| formula | space group | system | theory | work function [eV] |
|---|---|---|---|---|
| rock-salt tin monophosphide | No. 225 | (001) face, 11.2 Å film | revPBE | 4.37 |